* the reaction HCOOH* → COOH* + H* on Ir(211) precovered with 1.6 acac per nm², 1.82 nm² cell, acac: acetylacetonate: harmonic transition-state theory on r2SCAN+rVV10//rev-vdW-DF2 (remark: the same calculation in rev-vdW-DF2 missed its lab check on clean surfaces' barriers; the layer has a lower arrangement that the search missed; counts from the reactant's rearranged layer; the top may be too high, as its layer is in a higher form than the reactant's; the search may have missed a lower arrangement of the layer; any barrier to entering the layer is left out) log10 of the reaction probability per collision from the gas (300 °C, if the layer doesn't block it) 0.0
* HCOOH* → CHOH* + O* on Mo(110) precovered with 2.7 CH<sub>2</sub>CHCH<sub>2</sub>/nm², lateral cell area: 1.12 nm²: harmonic transition-state theory on RPBE//rev-vdW-DF2 (remark: any barrier to entering the layer is left out) log10 of the reaction probability per collision from the gas (300 °C, if the layer doesn't block it) -5.2
* reaction Rh(MeCp)(chd)* → Rh(MeCp)* + chd* on Rh(111) precovered with 10.2 H per nm², 1.57 nm² cell, chd: 1,3-cyclohexadiene: harmonic transition-state theory on rev-vdW-DF2 (remark: this method missed its lab check on clean surfaces' barriers; any barrier to entering the layer is left out; the saddle is mainly another motion than the bond's breaking; may be too fast, as any rise to the separated fragments isn't counted) log10 of the reaction probability per collision from the gas (300 °C, if the layer doesn't block it) -5.8
* reaction Ru(cymene)(tmm)* → Ru(cyclo[C(C(CH3)2)CHCHC(CH3)CHCH])(tmm)* + H* on Ru(0001) precovered with 7.5 CO per nm², 1.59 nm² cell, cymene: p-cymene, tmm: trimethylenemethane: harmonic transition-state theory on optB88-vdW//rev-vdW-DF2 (remark: the same calculation in rev-vdW-DF2 missed its lab check on clean surfaces' barriers; the barrier may be far too high, as the path may not begin at the reactant's lowest pose; any barrier to entering the layer is left out; may be too fast, as any rise to the separated fragments isn't counted) log10 of the reaction probability per collision from the gas (300 °C, if the layer doesn't block it) -0.1